Simulation summary

Task: estimate the DFT (PBEsol) result for Ti2TaNbCo8 [R3m].
Answer: unit-cell parameter a 4.674 Å, length of lattice vector c 22.89 Å, ρ 9.672 g cm⁻³, average nearest-neighbor distance ⟨dNN⟩ 2.440 Å, shortest Co–neighbor distance in the first coordination shell 2.316 Å and longest Co bond length in the first coordination shell 2.816 Å